r2SCAN-D4//ωB97X-D3(BJ) run on gaseous SiHCl2Br, name: bromodichlorosilane finished: adiabatic ionization energy = 10.56 eV
ωB97M-V//ωB97X-D3(BJ) run on gaseous Rh(CO)(OH2), name: aqua(carbonyl)rhodium (remark: not checked against measurements; a ground state's spin is unsure) finished: adiabatic ionization energy = 6.93 eV
PBE0-D3(BJ)//ωB97X-D3(BJ) run on gaseous AsI3, name: arsenic triiodide (remark: not checked against measurements) finished: adiabatic ionization energy = 8.80 eV, adiabatic electron affinity = 2.28 eV
B2GP-PLYP-D3(BJ)//ωB97X-D3(BJ) run on gaseous SnF2(NH2), name: amidodifluorotin (remark: not checked against measurements; a structure keeps a stray imaginary mode) finished: adiabatic ionization energy = 8.81 eV
B2GP-PLYP-D3(BJ)//ωB97X-D3(BJ) run on gaseous PH2(iPr), name: isopropylphosphine (remark: not checked against measurements) finished: adiabatic ionization energy = 8.56 eV
B2GP-PLYP-D3(BJ)//ωB97X-D3(BJ) run on gaseous CrOBr3, name: tribromooxochromium (remark: not checked against measurements; the double hybrid and the other functionals disagree; spin-contaminated; a ground state's spin is unsure) finished: adiabatic ionization energy = 6.80 eV
CCSD(T)//ωB97X-D3(BJ) run on gaseous SiHBrI, name: bromoiodosilyl radical finished: adiabatic ionization energy = 7.47 eV
PBE0-D3(BJ)//ωB97X-D3(BJ) run on gaseous IrH3, name: iridium trihydride (remark: not checked against measurements) finished: adiabatic ionization energy = 8.86 eV, vertical electron affinity = 0.44 eV, adiabatic electron affinity = 0.85 eV, anion vertical detachment energy = 2.19 eV
ωB97M-V//ωB97X-D3(BJ) run on gaseous (CH3)2CHNHC(N(CH3)2)NC(CH3)2 (remark: not checked against measurements) finished: adiabatic ionization energy = 4.18 eV
ωB97M-V//ωB97X-D3(BJ) run on gaseous SnCl4(py), name: tetrachloro(pyridine)tin (remark: not checked against measurements; DFT may falsely share the charge between the ion's pieces) finished: adiabatic ionization energy (the cation is in loosely held pieces) = 9.41 eV
CCSD(T)//ωB97X-D3(BJ) run on gaseous BH2, name: boron dihydride finished: adiabatic ionization energy = 8.21 eV
PBE0-D3(BJ)//ωB97X-D3(BJ) run on gaseous MnI(CO)3, name: tricarbonyliodomanganese (remark: not checked against measurements; a ground state's spin is unsure) finished: adiabatic ionization energy = 7.10 eV, adiabatic electron affinity = 2.31 eV
B2GP-PLYP-D3(BJ)//ωB97X-D3(BJ) run on gaseous Hf(NEt2), name: (diethylamido)hafnium (remark: not checked against measurements) finished: adiabatic ionization energy = 5.66 eV
PBE0-D3(BJ)//ωB97X-D3(BJ) run on gaseous Ge(GeH3)Cl3, name: trichloro(germyl)germane (remark: not checked against measurements) finished: adiabatic ionization energy = 9.68 eV, vertical electron affinity = 0.37 eV, adiabatic electron affinity = 1.51 eV, anion vertical detachment energy = 3.26 eV
ωB97M-V//ωB97X-D3(BJ) run on gaseous (CF3)2CFCO (remark: not checked against measurements) finished: adiabatic ionization energy = 8.42 eV
B2GP-PLYP-D3(BJ)//ωB97X-D3(BJ) run on gaseous GaF2Cl, name: chlorodifluorogallium (remark: not checked against measurements) finished: adiabatic ionization energy = 12.16 eV, vertical electron affinity = 0.55 eV, adiabatic electron affinity = 1.83 eV, anion vertical detachment energy = 3.19 eV
ωB97M-V//ωB97X-D3(BJ) run on gaseous HfCl(OiPr), name: chloro(isopropoxo)hafnium (remark: not checked against measurements; the spin-orbit correction may lower a closed shell slightly too much) finished: adiabatic ionization energy = 6.83 eV
r2SCAN-D4//ωB97X-D3(BJ) run on gaseous NH2OH, name: hydroxylamine finished: adiabatic ionization energy = 8.88 eV
CCSD(T)//ωB97X-D3(BJ) run on gaseous GaCl2(NMe2), name: dichloro(dimethylamido)gallium (remark: not checked against measurements) finished: adiabatic ionization energy = 8.50 eV, adiabatic electron affinity = 1.12 eV, anion vertical detachment energy = 2.25 eV
ωB97M-V//ωB97X-D3(BJ) run on gaseous CoH2Cl, name: chlorodihydridocobalt (remark: not checked against measurements; a ground state's spin is unsure; a species has a lower, rearranged form) finished: adiabatic ionization energy (the cation is rearranged) = 6.92 eV, vertical electron affinity = 1.72 eV
r2SCAN-D4//ωB97X-D3(BJ) run on gaseous GaMe2(CH2SiMe3), name: dimethyl(trimethylsilylmethyl)gallium (remark: not checked against measurements) finished: adiabatic ionization energy = 7.85 eV
r2SCAN-D4//ωB97X-D3(BJ) run on gaseous Me2C=CH2, name: isobutene finished: adiabatic ionization energy = 8.74 eV
ωB97M-V//ωB97X-D3(BJ) run on gaseous CF3CFCCCF3 (remark: not checked against measurements) finished: adiabatic ionization energy = 9.28 eV
ωB97M-V//ωB97X-D3(BJ) run on gaseous BF2(thf), name: difluoro(tetrahydrofuran)boron (remark: not checked against measurements) finished: adiabatic ionization energy = 4.45 eV
ωB97M-V//ωB97X-D3(BJ) run on gaseous C3F5O (SMILES FC(F)(F)[C]1OC1(F)F) (remark: not checked against measurements) finished: adiabatic ionization energy (the cation is rearranged) = 8.31 eV
B2GP-PLYP-D3(BJ)//ωB97X-D3(BJ) run on gaseous BCl2(NMe2), name: dichloro(dimethylamino)borane (remark: not checked against measurements) finished: adiabatic ionization energy = 9.12 eV
r2SCAN-D4//ωB97X-D3(BJ) run on gaseous 4-MeOC6H4NH2, name: 4-methoxyaniline finished: adiabatic ionization energy = 6.79 eV
ωB97M-V//ωB97X-D3(BJ) run on gaseous CHFCl, name: chlorofluoromethyl radical finished: adiabatic ionization energy = 8.33 eV, adiabatic electron affinity = 1.16 eV
CCSD(T)//ωB97X-D3(BJ) run on gaseous GaH2(NHMe), name: dihydrido(methylamido)gallium (remark: not checked against measurements) finished: adiabatic ionization energy = 8.51 eV
B2GP-PLYP-D3(BJ)//ωB97X-D3(BJ) run on gaseous TiCl3(NC4H8), name: trichloro(pyrrolidino)titanium (remark: not checked against measurements; the ion is at best metastable) finished: adiabatic ionization energy = 8.51 eV
r2SCAN-D4//ωB97X-D3(BJ) run on gaseous IrI2, name: iridium diiodide (remark: not checked against measurements; a ground state's spin is unsure) finished: adiabatic ionization energy = 8.92 eV
CCSD(T)//ωB97X-D3(BJ) run on gaseous AsMe2, name: dimethylarsenic finished: adiabatic ionization energy = 7.86 eV